Formula  Space group  Case  Functional  Remark  Result
Li2O  P42/mnm  P substituting for O, 1 in 8  DFT-LDA  doubtful  cell spin magnetic moment 0.500 μB; highest spin moment of any atom 0.192 μB
Mg2Cd5STe6  Cm  neutral Cd vacancy defect (Vac_Cd) (site 5 of 5), periodic cell with 28 atoms  r²SCAN  doubtful: the moment doesn't fit the electron count, so bands are partly filled on this k-mesh  cell spin magnetic moment 1.333 μB; highest spin moment of any atom 0.263 μB
double perovskite Sr2AlTaO6  -  Zn-on-Al substitution (Zn_Al), site fraction 1/4  r²SCAN  doubtful  cell spin magnetic moment 1 μB
laitakarite (Bi4Se3)  -  C-on-Se substitution (C_Se) (3-fold site), site fraction 1/12  DFT-LDA  -  cell spin magnetic moment 0.001 μB; highest spin moment of any atom 0.000 μB
BaSbGaS4  P21/m  Br-on-S substitution (Br_S) (site 1 of 3), site fraction 1/16  HSE  doubtful  cell spin magnetic moment 1 μB
RbCaVCl6  P312  neutral vanadium interstitial, periodic cell with 27 atoms  GGA-PBEsol  -  cell spin magnetic moment 11 μB; highest spin moment of any atom 2.541 μB
Ba2SrTeO6  R-3  Ag-on-Sr substitution (Ag_Sr), site fraction 1/4  PBEsol+SOC  -  cell spin magnetic moment 0.982 μB; highest spin moment of any atom 0.320 μB; maximum magnitude of the site-projected orbital moment 0.093 μB
CaWO4  I41/amd  Ta substituting for W, 1 in 6  r²SCAN  -  cell spin magnetic moment 1 μB; highest spin moment of any atom 0.219 μB
scheelite LuVO4  -  Ge-on-vanadium substitution (Ge_V), site fraction 1/4  GGA-PBEsol  -  cell spin magnetic moment 1 μB; highest spin moment of any atom 0.110 μB
Cs4TeHI  I4mm  neutral Cs vacancy defect (Vac_Cs) (next to 2 H), periodic cell with 35 atoms  GGA-PBEsol  doubtful  cell spin magnetic moment 0.405 μB; highest spin moment of any atom 0.080 μB
Ga2S2Te  I41md  vanadium-on-Ga substitution, site fraction 1/12  r²SCAN  -  cell spin magnetic moment 2 μB; highest spin moment of any atom 1.806 μB
BaSi4O9  P-6c2  Cd substituting for Si (6-fold site), 1 in 8  mTASK  -  cell spin magnetic moment 1.996 μB; highest spin moment of any atom 0.238 μB
Ti3SiO8  P2/m  neutral Ti vacancy (site 1 of 2), 48-atom cell  r²SCAN  -  cell spin magnetic moment 3.922 μB; highest spin moment of any atom 0.734 μB
Bi4Ge3O12  I-43d  Mg substituting for Ge, 1 in 6  r2SCAN+D3(BJ)-ATM  -  cell spin magnetic moment 2 μB; highest spin moment of any atom 0.145 μB
Sr4IrO6  R-3c  Sn-on-Ir substitution (Sn_Ir), site fraction 1/4  MS0  -  cell spin magnetic moment 3 μB; highest spin moment of any atom 0.696 μB
FeAs2O  Pmc21  neutral O vacancy defect (Vac_O), periodic cell with 32 atoms  r2SCAN+rVV10  -  cell spin magnetic moment 0.000 μB; highest spin moment of any atom 3.322 μB